Simulation summary

monoclinic AgCNO (space group P21/m, monoclinic), ultrathin sheet, 3 layers | r2SCAN+D3(BJ) | cleavage energy E_cl 0.71 J m-2
monoclinic Fe2La2NP2 (space group C2/m, monoclinic) | rMS-RPBEl (remark: doubtful: it includes the strain energy of another functional's geometry) | formation enthalpy -0.94 eV atom⁻¹
tetragonal Al5IrRh4 (space group P4/mmm, tetragonal), neutral Rh vacancy (site 1 of 2), 40-atom cell, from the pure elements | LDA (remark: doubtful: it includes the strain energy of another functional's geometry) | formation energy E_f 2.33 eV
triclinic Co2Cu6Ni3Pt5 (space group P1, triclinic) | HSE06 | density of states N(E) averaged over approximately E_F ± 0.4 eV 0.303 states/eV per atom | spin polarization P close to the Fermi level -14.58 % | maximum spin magnetic moment on a single atom 2.311 Bohr magnetons
tetragonal CoTi4(100) (space group I4/m, tetragonal), 3.5 Å film | PBEsol | calculated band gap E_g 0.00 eV
Mn3FeAl4 (space group P4/mmm) | r2SCAN | density of states N(E) averaged over approximately E_F ± 0.4 eV 0.645 states/eV per atom | spin polarization P close to the Fermi level -32.21 % | maximum spin magnetic moment on a single atom 2.684 Bohr magnetons
FeIr3 (space group Pm-3m), Rh substituting for Ir, 1 in 24 | r2SCAN | unit-cell edge length a 3.810 angstrom | average nearest-neighbor distance at the 12-coordinate dopant site 2.693 angstrom | relative change in mean atomic volume -0.125 %
orthorhombic Al2As3Ga2Sb (space group Cmm2, orthorhombic) | TASK | calculated width of the largest electronic gap close to E_F 1.407 eV | calculated occupied-unoccupied gap 1.407 eV
monoclinic Cu2Ga2S3Se2Zn (space group Cm, monoclinic) | r2SCAN | electron effective mass 0.14 m₀
wurtsalt N2ZnZr (space group P3m1, trigonal), Si at the N position (6-fold site), 1 in 18 | AM05 (remark: doubtful: it includes the strain energy of another functional's geometry) | substitutional energy 4.33 eV
Ti6ZnAs2 (space group P31m) | LDA | density of states N(E) averaged over approximately E_F ± 0.4 eV 0.847 states/eV per atom
tetragonal N8Ti3Zr5 (space group P4/mmm, tetragonal), Nb at the Zr position (site 3 of 3), 20% Nb | r2SCAN | unit-cell edge length a 3.153 angstrom | lattice parameter c 17.77 angstrom | average nearest-neighbor distance at the 6-coordinate dopant site 2.255 angstrom | relative change in mean atomic volume -1.494 %
cubic AuCr4InS8 (space group F-43m, cubic), neutral S vacancy (next to 3 Cr and 1 In), 28-atom cell, from the pure elements | r2SCAN | formation energy E_f 2.76 eV
orthorhombic Cu3O5Sr2(100) (space group Cmmm, orthorhombic), 3.9 Å film | PBEsol | density of states N(E) averaged over approximately E_F ± 0.2 eV 0.599 states/eV per atom
hexagonal CuLa2Si2Zn (space group P-6m2, hexagonal), neutral Si vacancy (next to 3 Zn), 24-atom cell | r2SCAN | average outward movement of the atoms coordinating the defect site 0.034 angstrom | largest displacement of a host atom 0.046 angstrom
MgCdZn4S6 (space group P3m1), neutral S vacancy (site 4 of 6), 36-atom cell, from the pure elements | PBEsol | formation energy E_f 3.87 eV